DFT results

compound	case	theory	remark	result
reaction Ru(CH2CHCHCH2)(PhEt)* → Ru(PhEt)* + CH2CHCHCH2* on Ru(0001)	PhEt: ethylbenzene	harmonic transition-state theory on r2SCAN+rVV10//rev-vdW-DF2	the same calculation in rev-vdW-DF2 missed its lab check on barriers; DFT didn't follow the whole path	log10 of the forward rate constant in s⁻¹ (200 °C) 8.4; log10 of the forward rate constant in s⁻¹ (300 °C) 9.1; log10 of the forward rate constant in s⁻¹ (400 °C) 9.6; log10 of the backward rate constant in s⁻¹ (300 °C, per site at unit coverages) 0.5; log10 of the reaction probability per collision from the gas (300 °C) 0.0
SiCl2F2* → SiClF2* + Cl* on the Si-terminated Mo3Si(110) surface	-	harmonic transition-state theory on optB88-vdW//rev-vdW-DF2	the same calculation in rev-vdW-DF2 missed its lab check on barriers; DFT didn't follow the whole path	log10 of the forward rate constant in s⁻¹ (200 °C) 8.2; log10 of the forward rate constant in s⁻¹ (300 °C) 8.8; log10 of the forward rate constant in s⁻¹ (400 °C) 9.3; log10 of the backward rate constant in s⁻¹ (300 °C, per site at unit coverages) 0.6; log10 of the reaction probability per collision from the gas (300 °C) -3.7
H2* + I* → HI* + H* on the aluminum-terminated (110) surface of Al3Ta	-	harmonic transition-state theory on RPBE//rev-vdW-DF2	-	log10 of the forward rate constant in s⁻¹ (200 °C, per site at unit coverages) -6.5; log10 of the forward rate constant in s⁻¹ (300 °C, per site at unit coverages) -3.6; log10 of the forward rate constant in s⁻¹ (400 °C, per site at unit coverages) -1.6; log10 of the backward rate constant in s⁻¹ (300 °C, per site at unit coverages) 12.6
HCHO* → HCO* + H* on Ir(111) at a MeCp precoverage of 1.9 nm⁻²	1.61 nm² cell	harmonic transition-state theory on r2SCAN+rVV10//rev-vdW-DF2	the same calculation in rev-vdW-DF2 missed its lab check on clean surfaces' barriers; the saddle is mainly another motion than the bond's breaking	log10 of the forward rate constant in s⁻¹ (200 °C) 11.8; log10 of the forward rate constant in s⁻¹ (300 °C) 12.0; log10 of the forward rate constant in s⁻¹ (400 °C) 12.1; log10 of the backward rate constant in s⁻¹ (300 °C, per site at unit coverages) 5.2
the reaction RhH(CO)2* → RhH(CO)* + CO* on Rh(111)	-	harmonic transition-state theory on RPBE//rev-vdW-DF2	-	log10 of the forward rate constant in s⁻¹ (200 °C) 12.0; log10 of the forward rate constant in s⁻¹ (300 °C) 12.2; log10 of the forward rate constant in s⁻¹ (400 °C) 12.4; log10 of the backward rate constant in s⁻¹ (300 °C, per site at unit coverages) 12.4
the reaction NH* → H* + N* on Si-terminated NiSi2(111)	-	harmonic transition-state theory on r2SCAN+rVV10//rev-vdW-DF2	the same calculation in rev-vdW-DF2 missed its lab check on barriers	log10 of the forward rate constant in s⁻¹ (200 °C) 0.7; log10 of the forward rate constant in s⁻¹ (300 °C) 2.9; log10 of the forward rate constant in s⁻¹ (400 °C) 4.4; log10 of the backward rate constant in s⁻¹ (300 °C, per site at unit coverages) 8.6
cleavage of hydrogen from surface-bound CH3CH, with CH2CH and H both staying adsorbed, on tetragonal MoSi2(112) terminated by silicon	-	harmonic transition-state theory on r2SCAN+rVV10//rev-vdW-DF2	the same calculation in rev-vdW-DF2 missed its lab check on barriers	log10 of the forward rate constant in s⁻¹ (200 °C) 1.7; log10 of the forward rate constant in s⁻¹ (300 °C) 3.6; log10 of the forward rate constant in s⁻¹ (400 °C) 5.0; log10 of the backward rate constant in s⁻¹ (300 °C, per site at unit coverages) 2.3
CHCN(ads) → CH(ads) + CN(ads) on Mo(110)	-	harmonic transition-state theory on r2SCAN+rVV10//rev-vdW-DF2	the same calculation in rev-vdW-DF2 missed its lab check on barriers	log10 of the forward rate constant in s⁻¹ (200 °C) 8.8; log10 of the forward rate constant in s⁻¹ (300 °C) 9.6; log10 of the forward rate constant in s⁻¹ (400 °C) 10.2; log10 of the backward rate constant in s⁻¹ (300 °C, per site at unit coverages) -0.2
dissociation step *C2H5 → *CH3 + *CH2 on the (111) facet of Al3Sc terminated by both Al and Sc	-	harmonic transition-state theory on RPBE//rev-vdW-DF2	-	log10 of the forward rate constant in s⁻¹ (200 °C) -5.1; log10 of the forward rate constant in s⁻¹ (300 °C) -1.8; log10 of the forward rate constant in s⁻¹ (400 °C) 0.5; log10 of the backward rate constant in s⁻¹ (300 °C, per site at unit coverages) -3.8
the reaction N2* → 2 N* on W(110)	-	harmonic transition-state theory on rev-vdW-DF2	this method missed its lab check on barriers	log10 of the forward rate constant in s⁻¹ (200 °C) 9.7; log10 of the forward rate constant in s⁻¹ (300 °C) 10.3; log10 of the forward rate constant in s⁻¹ (400 °C) 10.7; log10 of the backward rate constant in s⁻¹ (300 °C, per site at unit coverages) -8.6; log10 of the reaction probability per collision from the gas (300 °C) 0.0
loss of one H atom from adsorbed CH2CCHCC to the Al/Ni-terminated NiAl(110) surface, leaving CHCCHCC* and H*	-	harmonic transition-state theory on optB88-vdW//rev-vdW-DF2	the same calculation in rev-vdW-DF2 missed its lab check on barriers	log10 of the forward rate constant in s⁻¹ (200 °C) 1.6; log10 of the forward rate constant in s⁻¹ (300 °C) 3.6; log10 of the forward rate constant in s⁻¹ (400 °C) 5.1; log10 of the backward rate constant in s⁻¹ (300 °C, per site at unit coverages) 8.3
CH3CHCHC* → CH2CHCHC* + H* on Ru/Si-terminated RuSi(110) with the CsCl structure	-	harmonic transition-state theory on rev-vdW-DF2	this method missed its lab check on barriers	log10 of the forward rate constant in s⁻¹ (200 °C) 4.0; log10 of the forward rate constant in s⁻¹ (300 °C) 5.6; log10 of the forward rate constant in s⁻¹ (400 °C) 6.7; log10 of the backward rate constant in s⁻¹ (300 °C, per site at unit coverages) 9.4
reaction Ti(N(CH3)2)2Cl* → Ti(N(CH3)2)2* + Cl* on Al-terminated Al3Ti(110)	-	harmonic transition-state theory on RPBE//rev-vdW-DF2	-	log10 of the forward rate constant in s⁻¹ (200 °C) 8.9; log10 of the forward rate constant in s⁻¹ (300 °C) 9.6; log10 of the forward rate constant in s⁻¹ (400 °C) 10.1; log10 of the backward rate constant in s⁻¹ (300 °C, per site at unit coverages) 10.8
elementary step CH3C(CH3)O* → CH3CCH3* + O* on the Al-terminated (110) surface of γ-TiAl	-	harmonic transition-state theory on RPBE//rev-vdW-DF2	-	log10 of the forward rate constant in s⁻¹ (200 °C) 12.5; log10 of the forward rate constant in s⁻¹ (300 °C) 12.7; log10 of the forward rate constant in s⁻¹ (400 °C) 12.8; log10 of the reaction probability per collision from the gas (300 °C) -3.6
the reaction Ti(N(CH3)2)2(HCl)NCl* → Ti(N(CH3)2)2NCl* + HCl* on N/Ti-terminated TiN(100)	-	harmonic transition-state theory on r2SCAN+rVV10//rev-vdW-DF2	the same calculation in rev-vdW-DF2 missed its lab check on barriers; the barrier may be far too high, as the path may not begin at the reactant's lowest pose; a reactant or product has no intact minimum	log10 of the forward rate constant in s⁻¹ (200 °C) 4.2; log10 of the forward rate constant in s⁻¹ (300 °C) 5.9; log10 of the forward rate constant in s⁻¹ (400 °C) 7.1
reaction NH3(a) → NH2(a) + H(a) on PtSi(011), Si termination, b < a < c axis convention	-	harmonic transition-state theory on optB88-vdW//rev-vdW-DF2	the same calculation in rev-vdW-DF2 missed its lab check on barriers	log10 of the forward rate constant in s⁻¹ (200 °C) 5.0; log10 of the forward rate constant in s⁻¹ (300 °C) 6.3; log10 of the forward rate constant in s⁻¹ (400 °C) 7.2; log10 of the backward rate constant in s⁻¹ (300 °C, per site at unit coverages) -1.1; log10 of the reaction probability per collision from the gas (300 °C) -0.4
dissociation of adsorbed C2H2 into 2 adsorbed CH on Cu(111)	-	harmonic transition-state theory on optB88-vdW//rev-vdW-DF2	the same calculation in rev-vdW-DF2 missed its lab check on barriers; the saddle has no imaginary mode on a rigid slab	log10 of the forward rate constant in s⁻¹ (200 °C) -8.4; log10 of the forward rate constant in s⁻¹ (300 °C) -4.7; log10 of the forward rate constant in s⁻¹ (400 °C) -2.1; log10 of the backward rate constant in s⁻¹ (300 °C, per site at unit coverages) 10.5; log10 of the reaction probability per collision from the gas (300 °C) -10.0
SiHF* → SiH* + F* on the Si-terminated NbSi2(10-12) surface	-	harmonic transition-state theory on r2SCAN+rVV10//rev-vdW-DF2	the same calculation in rev-vdW-DF2 missed its lab check on barriers; the surface itself rearranges	log10 of the forward rate constant in s⁻¹ (200 °C) 4.8; log10 of the forward rate constant in s⁻¹ (300 °C) 6.2; log10 of the forward rate constant in s⁻¹ (400 °C) 7.2; log10 of the backward rate constant in s⁻¹ (300 °C, per site at unit coverages) 4.7
the reaction CH3CC* → CH2CC* + H* on Si-terminated IrSi(011) (axes b < a < c)	-	harmonic transition-state theory on optB88-vdW//rev-vdW-DF2	the same calculation in rev-vdW-DF2 missed its lab check on barriers	log10 of the forward rate constant in s⁻¹ (200 °C) 2.3; log10 of the forward rate constant in s⁻¹ (300 °C) 4.1; log10 of the forward rate constant in s⁻¹ (400 °C) 5.4; log10 of the backward rate constant in s⁻¹ (300 °C, per site at unit coverages) 8.2
reaction CpH* → (Cp)* + H* on Mo/N-terminated β-Mo2N(001)	-	harmonic transition-state theory on optB88-vdW//rev-vdW-DF2	the same calculation in rev-vdW-DF2 missed its lab check on barriers	log10 of the forward rate constant in s⁻¹ (200 °C) 2.6; log10 of the forward rate constant in s⁻¹ (300 °C) 4.6; log10 of the forward rate constant in s⁻¹ (400 °C) 6.0; log10 of the backward rate constant in s⁻¹ (300 °C, per site at unit coverages) 3.7; log10 of the reaction probability per collision from the gas (300 °C) 0.0
reaction Al(CH2CHCH2)(N(CH3)2)* → Al(N(CH3)2)* + CH2CHCH2* on Al/Ir-terminated IrAl(110)	-	harmonic transition-state theory on optB88-vdW//rev-vdW-DF2	the same calculation in rev-vdW-DF2 missed its lab check on barriers	log10 of the forward rate constant in s⁻¹ (200 °C) 8.5; log10 of the forward rate constant in s⁻¹ (300 °C) 9.5; log10 of the forward rate constant in s⁻¹ (400 °C) 10.2; log10 of the backward rate constant in s⁻¹ (300 °C, per site at unit coverages) 5.8
the reaction SiICH3* → SiCH3* + I* on Si-terminated C54-TiSi2(111)	-	harmonic transition-state theory on rev-vdW-DF2	this method missed its lab check on barriers	log10 of the forward rate constant in s⁻¹ (200 °C) 9.5; log10 of the forward rate constant in s⁻¹ (300 °C) 10.1; log10 of the forward rate constant in s⁻¹ (400 °C) 10.5; log10 of the backward rate constant in s⁻¹ (300 °C, per site at unit coverages) 8.3
formation of SiIN(C(CH3)(NCH(CH3)2))(CH(CH3)2)* and I* from SiI2N(C(CH3)(NCH(CH3)2))(CH(CH3)2)* on the NiSi(111) surface terminated by Ni and Si atoms	-	harmonic transition-state theory on r2SCAN+rVV10//rev-vdW-DF2	the same calculation in rev-vdW-DF2 missed its lab check on barriers; the saddle has no imaginary mode on a rigid slab; close to its periodic image, so may depend on the cell's size	log10 of the forward rate constant in s⁻¹ (200 °C) 12.2; log10 of the forward rate constant in s⁻¹ (300 °C) 12.2; log10 of the forward rate constant in s⁻¹ (400 °C) 12.3
reaction CNH* → NH* + C* on the Si-terminated tetragonal WSi2(112) surface	-	harmonic transition-state theory on r2SCAN+rVV10//rev-vdW-DF2	the same calculation in rev-vdW-DF2 missed its lab check on barriers; the surface itself rearranges; the barrier may be too low, as DFT didn't follow the whole path	log10 of the forward rate constant in s⁻¹ (200 °C) 3.8; log10 of the forward rate constant in s⁻¹ (300 °C) 5.5; log10 of the forward rate constant in s⁻¹ (400 °C) 6.7; log10 of the backward rate constant in s⁻¹ (300 °C, per site at unit coverages) 2.8